[DFT (LDA)] BaTiP2 (space group #166): formation energy = -0.99 eV per atom
[DFT (LDA)] ordered InP0.4As0.6 (space group #5) (remark: doubtful: it includes the strain energy of another functional's geometry): formation energy = -0.21 eV per atom
[hybrid DFT (HSE06)] Ba4In5GaSi2 (space group Imm2): formation energy = -0.44 eV per atom
[HSE06+D3(BJ)] ordered LaI2.5Br0.5 (space group #38): formation energy = -2.19 eV per atom
[BLYP] ordered LaTa0.5Nb1.5Co2 (space group #21) (remark: doubtful: it includes the strain energy of another functional's geometry): formation energy = -0.13 eV per atom
[optB88-vdW] HfTiCu (space group #129) (remark: doubtful: it includes the strain energy of another functional's geometry): formation energy = -0.14 eV per atom
[PET-OMat-S (machine-learned potential)] YZn3Cu2 (space group #65): formation energy = -0.28 eV per atom
[r²SCAN+D3(BJ)] Cd3STe2 (space group #36) (remark: doubtful: it includes the strain energy of another functional's geometry): formation energy = -0.62 eV per atom
[PET-OMAD-S (machine-learned potential)] Cs2MgCdAs2 (space group P-4m2): formation energy = -0.57 eV per atom
[DFT-PBEsol] ScAl2B6 (space group #191): formation energy = -0.36 eV per atom
[MACE-MPA-0 (machine-learned potential)] Mg3Mn2FePt6 (space group #65) (remark: not the ground state): formation energy = -0.59 eV per atom
[DFT (LDA)] ordered NaIn0.5Al0.5SeS (space group #5): formation energy = -1.02 eV per atom
[DFT (r2SCAN)] Cs2NaTa3O9 (space group #164): formation energy = -2.69 eV per atom
[r²SCAN+SOC] BaAuInGe2 (space group #107): formation energy = -0.50 eV per atom
[vdW-DF2] ordered InP0.5As0.25Sb0.25 (space group #156): formation energy = -0.15 eV per atom
[SCAN] Al2Ni3As (space group R-3m) (remark: doubtful: it includes the strain energy of another functional's geometry): formation energy = -0.43 eV per atom
[DFT-PBEsol] rhombohedral CaC6: formation energy = -0.11 eV per atom
[DFT-PBEsol] Zn2P (space group #225): formation energy = 0.10 eV per atom
[r²SCAN+D3(BJ)-ATM] grossite monocalcium dialuminate (remark: doubtful: it includes the strain energy of another functional's geometry): formation energy = -3.34 eV per atom; vs measured: formation enthalpy = -3992.8 kJ/mol (298 K)
[DFT (r2SCAN)] Pb2C (space group I-4m2): formation energy = 1.02 eV per atom
[rev-vdW-DF2] Sr2CaSSe2 (space group #15) (remark: doubtful: it includes the strain energy of another functional's geometry): formation energy = -2.18 eV per atom
[DFT (r2SCAN)] ordered Cd0.5Hg0.25Zn0.25S (space group #160): formation energy = -0.69 eV per atom
[r²SCAN+D3(BJ)-ATM] Zr2TiS3H3Br3 (space group Cm): formation energy = -1.38 eV per atom
[hybrid DFT (HSE06)] NbPt3S8 (space group #164) (remark: doubtful: it includes the strain energy of another functional's geometry): formation energy = -0.50 eV per atom
[OFR2] MgNiSi (space group #129): formation energy = -0.39 eV per atom
[HSE06+D3(BJ)] LuH2Br (space group #166): formation energy = -1.29 eV per atom
[rVV10] HgGaSSe (space group #160): formation energy = -0.18 eV per atom
[hybrid DFT (HSE06)] ordered Mg0.25Hg0.75O (space group #139) (remark: doubtful: it includes the strain energy of another functional's geometry): formation energy = -0.71 eV per atom
[RPA@r²SCAN] HfWS2Te2 (space group P3m1): formation energy = -0.73 eV per atom
[rSCAN] MoSiB4 (space group P6/mmm): formation energy = 0.20 eV per atom
[DFT (r2SCAN)] Ca2RhPdGa (space group #44): formation energy = -0.73 eV per atom
[DFT-PBEsol] TiNbMoZn (space group #99): formation energy = -0.15 eV per atom